Compound	Symmetry	Theory	Result
Pb4As2O	I4mm	MACE-MPA-0 (machine-learned potential)	lowest optical-branch frequency at the BZ center (negative for an imaginary mode) -63.53 cm-1
Al2PtTi	P4/mmm	DFT (LDA)	density of states within about 0.2 eV of the Fermi energy 0.388 states/eV per atom; avg. Fermi velocity vF 3.923 10⁵ m/s